DFT results

a CuInP2S6-type monolayer of CuInP2S6, relaxed from a polar start, dipole pointing up | LDA (remark: not checked against measurements; another form is lower than the polar one) | lattice constant: 5.986 Å | thickness between its outer atomic planes: 3.32 Å | out-of-plane 2D polarization (positive upward): 3.520 pC/m | electrostatic potential step (vacuum above minus below): 0.397 V
wurtzite AlN (space group P63mc), vacancy of Al next to a vacancy of N, charge +3, spin 3/2, about Cs symmetry, nucleus: Al with 4 N at 1.87 to 1.89 Å, 1.89 Å from the atom with the most spin, mean of 2 alike, the lower in isotropic coupling's size of 2 such | DD-PBE0 on HSE06 geometries (remark: a state with opposed spins is lower; the ground state is unsure; the isotropic part lacks core polarization) | isotropic ²⁷Al hyperfine coupling a: -9.23 MHz | axial ²⁷Al hyperfine coupling b (A∥ = a + 2b): 0.34 MHz
SiClI2 adsorbed on Ni-terminated δ-Ni2Si(100) (axes b < a < c) | rev-vdW-DF2 (remark: this method missed its lab check; a bond is so stretched that an adsorbate may be little more than its pieces; some starts fell apart, so it may be short-lived) | formation energy (against HCl(g), SiH4(g), HI(g) and H2(g)): -4.86 eV
bare NiAl (110) substrate, Ge atom (in GeH3; bonded to 3 H, and to 2 Ni of the surface) of reacted GeH4 (split into GeH3 (on Ni) and H (on Ni)), coverage 1.08 × 10¹⁴ cm⁻² | PBEsol ΔSCF on r2SCAN+rVV10 geometries (remark: its lab check passed, but had no case like this; a 3p hole stands in for the 3d one; other products may be lower) | core-level Ge 3d5/2 binding energy (from the Fermi level, calibrated to one measured line): 29.53 eV
adsorbate-free Ir (111) facet, C atom (bonded to 2 H and C, and to Ir of the surface) of intact adsorbed AlEt3, coverage 0.98 × 10¹⁴ cm⁻² | PBEsol ΔSCF on r2SCAN+rVV10 geometries (remark: its lab check passed, but had no case like this; partly dissociated, with a bond stretched by over 18%) | core-level C 1s binding energy (from the Fermi level, calibrated to one measured line): 284.03 eV
orthorhombic La2 Te5 (space group No. 63), r2SCAN-relaxed structure, a < c < b | r²SCAN (remark: without dispersion, so weakly bound layers or chains may lie too far apart) | mean Fermi velocity: 14.4 ×10⁵ m/s
interstitial F at the asymmetric 52.2° grain boundary (3 -4 0)/(2 -11 10) (Σ75) in fcc Cu, site ranked 9 of 62 from the most stable by a learned potential, 1.04 solute atoms per nm² | r²SCAN | shortest F-Cu distance: 2.07 Å | Bader charge of the F solute: -0.77 e | Voronoi volume of the F solute: 11.0 Å³
amorphous Si3N4 with 4.3 NH2 and 4.3 NH per nm², carrying the product of N-H* + Mo(NtBu)2(NMe2)2 → N-Mo(NtBu)2(NMe2)* + HNMe2, reaction Mo(NtBu)2(NMe2)* + H2 → MoH(NtBu)2* + HNMe2, 2.33 nm² cell, gas at 10 Pa | transition-state theory on r2SCAN+rVV10 (remark: not checked against measurements; its edge-sharing tetrahedra may be unusually reactive; one patch of a glass that a learned potential made; the adsorbed and transition states count from slightly different forms of the surface; the reference surface relaxed to a lower form; the slab has a lower form) | log10 of the net rate per site in s⁻¹, ignoring competing reactions (150 °C): -13.1 | log10 of the net rate per site in s⁻¹, ignoring competing reactions (250 °C): -10.2 | log10 of the net rate per site in s⁻¹, ignoring competing reactions (350 °C): -8.2 | log10 of the net rate per site in s⁻¹, ignoring competing reactions (450 °C): -6.7
gas-phase dissociative electron attachment e⁻ + Sn(iPr)(NMe2) → Sn(iPr)⁻ + NMe2 | PBE0-D3(BJ)//ωB97X-D3(BJ) (remark: not checked against measurements) | thermochemical threshold energy at 0 K: 1.54 eV
a shorted capacitor of polar (Pca21) Hf0.5Zr0.5O2 (001) between Mo(110) electrodes, 8 cation planes thick, ordered alloy, bcc Mo strained to fit the film, abrupt single-domain model, polarization counted from cubic fluorite, with 1/2 O removed and 1/2 F added for each outermost cation at its top interface, polarized away from the top interface | r2SCAN+rVV10 (remark: not checked against measurements) | out-of-plane zero-field polarization of the structure in the film's middle (counted from cubic fluorite): 54.3 μC/cm² | electric displacement field in the film's middle: 54.0 μC/cm² | out-of-plane strain in the film's middle (relative to the bulk at the same in-plane lattice): -0.1 % | mean out-of-plane polar cation-anion offset in the bulk: 0.29 Å
Li2Pd (space group P6/mmm) | LAK (remark: not checked against measurements; the lattice has imaginary phonons at 295 K in one or more functionals) | Fermi surface area summed over both spins: 24.4 Å⁻² | mean Fermi velocity: 9.63 ×10⁵ m/s | density of states at the Fermi level: 0.228 states/(eV atom)
C15 MgCu2, relaxed using the r2SCAN functional | HSE06 | ballistic conductance per area (across the (001) plane): 0.961 ×10¹⁵ S/m² | ballistic conductance per area (across the (110) plane): 0.990 ×10¹⁵ S/m² | ballistic conductance per area (across the (111) plane): 0.937 ×10¹⁵ S/m²
gaseous TaCl4(StBu)⁺, doublet, cation of: (tert-butanethiolato)tetrachlorotantalum | ωB97X-D3(BJ) | largest Cl-Ta-S angle: 137 degrees
thermal AB-cycle ALD of Mo3Si (A = MoO2Br2, B = SiH3CH3) on Si-terminated Mo3Si(110), doses: 10 Pa for 2 s then 100 Pa for 10 s, with 5 s purges | a mean-field microkinetic model on r2SCAN+rVV10//rev-vdW-DF2 (worse than guessing on published processes) (remark: this model missed its lab check; some by-products' volatility is assumed; saturation is unsure, as dense layers rebuild the surface; no growth of Mo3Si, with solid C favoured; that may be false, as this functional puts deposition too far uphill; not yet steady) | net Mo growth per cycle (200 °C): 0.00 atoms/nm² | net Si growth per cycle (200 °C): 0.00 atoms/nm²
the gas-phase reaction PtF4 → PtF3 + F | a collision-limit estimate on PBE0-D3(BJ) with Lindemann falloff (remark: not checked against measurements; spin-orbit coupling is treated only roughly) | log10 of an upper bound on the rate constant in s⁻¹ (300 °C, in 100 Pa of N2): -11.0
ZrO2 (Pca2₁) doped with Ce at 18.8% of the cation sublattice, zero stress, one Zr26Ce6O64 special quasirandom structure (SQS) | r2SCAN+rVV10 (remark: not checked against measurements) | Hill bulk modulus: 210 GPa | Hill shear modulus: 93 GPa
hydrogenated amorphous silicon carbon nitride (SiCN:H) with 21 at.% H (model composition Si46N32C26H28), one HF molecule, passing through a ring of 9 Si, 4 C and 5 N at one cell's bottleneck, centered 1.35 Å from the nearest atom of the glass before gas insertion, closest approach H to H 1.80 Å | r2SCAN+rVV10 (remark: the glass is a bond-switching model; for the intact gas, which may also react with the glass) | length of the hop over the barrier: 6.0 Å | largest net move of an atom of the glass in the hop over the barrier: 0.3 Å | barrier of that single hop from its shallower side (at coarser settings): 1.41 eV | barrier of that single hop from its deeper side (at coarser settings): 1.70 eV
bare RuAl (110) substrate, C atom (in C2H7NSi; bonded to 3 H and N; one of 2 alike) of reacted SiH3(NMe2) (split into C2H7NSi (on Al and Ru) and 2 × H (on Ru)), coverage 1.00 × 10¹⁴ cm⁻² | r2SCAN+rVV10 (remark: other products may be lower) | shortest bond length C-H: 1.09 Å | longest bond length C-H: 1.10 Å | bond length C-N: 1.47 Å | height above the adsorbate-free surface's top heavy atom: 3.0 Å
monoclinic Ir2 Y5 (space group No. 15), r2SCAN-optimized geometry with lattice parameters b < c < a | LAK | mean Fermi velocity: 2.10 ×10⁵ m/s
bare (0001) face of ruthenium, reaction HfCp(OMe)3 → C8H13HfO3* + H* (by C-H scission; HfCp(OMe)3 = (cyclopentadienyl)trimethoxohafnium) at a full inhibitor layer of butanethiol (bound by BuSH → C4H9S* + ½ H2; 5.7 per nm²), surface cell area 1.57 nm², p = 10 Pa | transition-state theory on rev-vdW-DF2//r2SCAN+rVV10 (remark: not checked against measurements; from a constrained structure, not a true saddle; the final products' energy is unknown; the inhibitors move aside, over an unknown barrier; with estimated vibrations) | log10 of the net rate per site in s⁻¹, ignoring competing reactions (150 °C): -51.0 | log10 of the net rate per site in s⁻¹, ignoring competing reactions (250 °C): -42.4 | log10 of the net rate per site in s⁻¹, ignoring competing reactions (350 °C): -36.6
one Ti-for-Si substitution 2.7 Å deep in IrSi(011) with Si termination, indices refer to a cell with b < a < c | r2SCAN+rVV10 on rescaled rev-vdW-DF2 geometries (remark: the same calculation in rev-vdW-DF2 missed its lab check on pure metals) | substitution energy (Ti taken from solid Ti, Si returned to solid Si): -0.20 eV
HfZrO4 (space group Pc), W on Hf's site, net spin 2 μB at charge 0 and 3 μB at charge -1 | HISS (remark: the host also self-traps holes; such values missed their lab check) | emission width at 0 K (hole capture at charge -1): 0.49 eV
gas-phase dissociative ionization e⁻ + ZnCl(OPh) → Zn(OPh) + Cl⁺ + 2 e⁻ | B2GP-PLYP-D3(BJ)//ωB97X-D3(BJ) (remark: not checked against measurements) | thermochemical threshold energy at 0 K: 17.25 eV
Pt(111)-supported Pt6 cluster, lowest-energy geometry found, no chemical reaction with the support | r2SCAN+rVV10 (remark: this method missed its lab check; a larger cell may hold a lower, longer shape; the program warned about an electronic state) | binding energy per atom against isolated adatoms (positive if bound): 0.56 eV | energy to detach one atom as an isolated adatom: 1.07 eV | energy per atom relative to the bulk metal: 0.70 eV | binding energy per atom against free atoms (positive if bound): 5.41 eV | energy to split into adsorbed clusters of 4 and 2 atoms: 1.59 eV | energy to split into adsorbed clusters of 3 and 3 atoms: 1.28 eV